Calculated properties

Crystal  Symmetry  System  Functional  Remark  Result
diamond (carbon)  -  substitutional Ir (Ir(C)), charge +1, atom: C with 3 C at 1.51 Å and 1 Ir at 1.83 Å, 1.8 Å from the defect  r²SCAN ΔSCF  such values missed their lab check; one k-point can split like atoms by about 0.3 eV  C 1s BE shift vs. pristine crystal 0.45 eV; initial-state contribution to the C 1s core-level shift relative to the perfect crystal 0.76 eV; screening contribution to the C 1s binding-energy shift with respect to the pristine crystal -0.31 eV
fluorinated bixbyite Y₂O₃(111) with 3.1 F/nm²  -  ligand transfer F* + SiCl2(CH3)2 → Cl* + SiFCl(CH3)2, which hands Cl to a top Y atom (originally bonded to 3 O and 3 F), periodic surface cell, 1.94 nm² in area  ωB97M-V//r²SCAN+rVV10  r2SCAN+rVV10 missed its lab check on barriers; the reagent may bind far more strongly at the surface's O  barrier height measured from the adsorbed state 1.12 eV; overall barrier height with desorption, max(Ej − Ei) for state j after state i 1.12 eV
hydroxylated anatase TiO2(001), with 4.7 terminal OH per nm²  -  Cl atom (bonded to Zr) of intact adsorbed ZrCl4, coverage 0.78 per nm²  r²SCAN on r²SCAN+rVV10 geometries  the real surface's full reconstruction is left out  atoms-in-molecules (AIM) charge on Cl in the ground state -0.61 e; atoms-in-molecules (AIM) charge on Cl with the core vacancy present and its charge counted 0.08 e; Bader electrons gained by the adsorbate upon core-hole creation (overestimates the charge transfer) 0.30
rhombohedral BaTiO3  R3m  B on O's site, with the pure elements as reservoirs  HSE06 hybrid DFT  not checked against measurements  formation energy E_f of the defect with charge +4 for a Fermi level at the top of the valence band -6.69 eV
SiH₃N(CH₃)₂ adsorbed on (100)-oriented, Co/Si-terminated CoSi after prior adsorption of 3.4 CO per nm²  -  slab area 1.17 × 10⁻¹⁴ cm² per cell  RPBE//rev-vdW-DF2  the same calculation in rev-vdW-DF2 missed its lab check on clean surfaces; an adsorbed state may be short-lived; it may split as it lands  adsorption energy (negative values indicate binding) -0.85 eV
the reaction BH3* + Cl* → BH2* + HCl* on Ir(111) precovered with 7.8 Cl per nm²  -  1.03 nm² cell  r²SCAN+rVV10//rev-vdW-DF2  the same calculation in rev-vdW-DF2 missed its lab check on clean surfaces' barriers; the layer rearranges into a higher form than its reference, and a lower one may exist; the search may have missed a lower arrangement of the layer; it binds differently on the clean surface; the clean surface's value is doubtful; further bonds break past the saddle  TS energy shift, covered minus clean surface, gas-referenced 1.90 eV
diffusion of the pair of substitutional Cr and a vacancy on Al sites along the Σ3 (111)[1-10] symmetric tilt grain boundary in CsCl-type IrAl  -  -  GGA-PBEsol  not checked against measurements  migration barrier Em, [1-10] direction 1.43 eV; migration barrier Em, [11-2] direction 1.43 eV; migration barrier along the easiest direction, referenced to bulk -2.16 eV; migration barrier in the easiest direction minus the bulk's, plus the segregation energy -0.66 eV
W substituting for Al at the Σ5 (310)[001] symmetric tilt grain boundary in θ-CuAl2  -  1.1 solute atoms/nm²  RPBE  not checked against measurements; may include another fault beside the boundary  segregation energy from the same sort of site in bulk CuAl₂ (negative if bound) at the most stable site -0.50 eV
attack of HF(aq) that breaks the Si–N bond of Si(NH₂)₃-NH₂ (a cluster representing silicon nitride)  -  4 added explicit waters, c(etchant) = 1 mol/L, along the associative path  PBE0-D3(BJ)/SMD//B3LYP-D4  this method missed its lab check; ωB97M-V's Si-N barriers are far below those from measured etch rates  Gibbs energy of activation at 25 °C taken as the largest increase from the reactants or any preceding minimum 25.9 kJ/mol; log10 of the reaction rate per bond in 1/s from the Eyring equation at 25 °C with 1 M etchant 8.3
rhombohedral LaAlO3  R-3c  Bi on Al's site, in its lowest form at each charge  HSE06 hybrid DFT  rough, as the host's stress is far from linear; it may have changed its form; not checked against measurements  ΔE_form (-2% biaxial strain, (001) plane, q = +2, EF at VBM) 803 meV
amorphous SiO₂ layer between (001)-oriented TaN electrodes with an additional 4.0 oxygen atoms per square nanometre  -  added O atom (bonded to 5 Ta at 2.18 to 2.59 Å; in the electrode's outer plane) at O on N's site (in the electrode's outer plane) in a stack  PBEsol ΔSCF on r²SCAN geometries  atoms' shifts narrowly missed their lab check; one small model of the interface; the oxide's binding energies are probably too high  O 1s BE (vs. EF, calibrated to one measured line) 531.29 eV
one-layer CuBiP₂S₆ sheet adopting the CuInP₂S₆ structure  -  antipolar form, alternate rows of cells reversed, at the polar phase's lattice  DFT-LDA  not checked against measurements  E − E_polar -35.5 meV per 10-atom cell
gaseous MgCp2(NH3)  -  name: amminebis(cyclopentadienyl)magnesium  binary-encounter-Bethe (BEB) theory on G0W0 levels//ωB97X-D3(BJ)  not checked against measurements  total ionisation cross section σ_ion for 8 eV electrons 0.179 Å²; total ionisation cross section σ_ion for 10 eV electrons 1.92 Å²; total ionisation cross section σ_ion for 12 eV electrons 3.69 Å²; total ionisation cross section σ_ion for 15 eV electrons 7.52 Å²; total ionisation cross section σ_ion for 20 eV electrons 14.1 Å²; total ionisation cross section σ_ion for 30 eV electrons 23.6 Å²
tetragonal P42/nmc Hf₀.₅Zr₀.₅O₂ with C occupying 3.12% of anion sites and compensating V_O on 3.12% of O sites  -  fully relaxed, single Hf₁₆Zr₁₆C₂O₆₀ SQS  HSE06 hybrid DFT  the same calculation in r2SCAN+rVV10 missed its lab check; the tetragonal cell is distorted, and is tetragonal only on average  direction-averaged clamped-strain static permittivity 42.1; smallest principal static relative permittivity, strain-clamped 21.0; intermediate principal component of the static permittivity tensor (clamped) 38.6; highest principal static relative permittivity at constant strain 66.7
4H-SiC(11-20), clean before adsorbing 18.6 Cl nm⁻²  -  reaction Cl(g) → Cl(surface), periodic surface cell, 1.07 nm² in area  HSE06//r²SCAN+rVV10  r2SCAN+rVV10 missed its lab check on metals; a rebuilt layer, which a real surface needn't reach  ΔEr averaged over coverage from 0 to this value -2.63 eV
amorphous In-Ga-Zn-O (In:Ga:Zn = 2:3:1)  -  Ga atom (with a share of the trapped electrons; neighbours O at 1.87, 1.90 and 1.94 Å; nearest metal Ga at 2.44 Å; 1.76 Å from the defect) at an O vacancy (charge 0; the missing O was bonded to 1 In and 2 Ga; nearest metals Ga at 1.7 Å, Ga at 1.8 Å, In at 2.6 Å, In at 3.2 Å and Zn at 3.5 Å)  r2SCAN meta-GGA  a learned potential made the glass  gain ΔNs in sphere-integrated s-state occupation, referenced to the same atom in the defect-free system 0.11